Simulation summary

Task: estimate the DD-PBE0 result for H_i in a-In-Ge-O (In:Ge = 5:1) (EF at the CBM, referenced to ½H2) (remark: a learned potential made the glass; the activation energy is too high, to judge by measurements on In-Ga-Zn oxides).
Answer: std. dev. over samples of the combined lowest formation energy and long-range migration barrier, charge +1 0.15 eV